Calculated properties

Compound; Symmetry; Case; Theory; Result
VGaO3; R-3; -; r2SCAN; formation energy from the elements -2.33 eV atom⁻¹
HfZr5Rh4Cu2; I4mm; +3% biaxial strain in the (110) plane; r2SCAN; cell volume per atom 17.7 Å^3/atom
ordered ZnS0.5Se0.5; P3m1, no. 156; uniaxial strain ε = +1.5% along [0001]; r2SCAN; "energy relative to the unstrained structure 1.711 meV atom⁻¹; uniaxial stress (+ tensile, − compressive) 1.784 GPa"
MgCdZn2Se4; I-42m; -; PET-OMAD-S (machine-learned potential); cell volume per atom 24.7 Å^3/atom
Mg3ZnZr4Bi4; I4mm, no. 107; -; PBEsol; cell volume per atom 23.5 Å^3/atom
MgZn4Se3Te2; R3m; +1% biaxial strain in the (0001) plane; HSE06; cell volume per atom 26.6 Å^3/atom
Hf6CdAg5; Cmm2, no. 35; -; r2SCAN; density of states within about 0.4 eV of the Fermi energy 0.452 states/eV per atom
3R-MoS2; R3m, no. 160; ε = +3% along [11-20], all other strain components zero; SevenNet-0+D3(BJ) (machine-learned potential); "energy relative to the unstrained structure 9.098 meV atom⁻¹; uniaxial stress (+ tensile, − compressive) 5.433 GPa"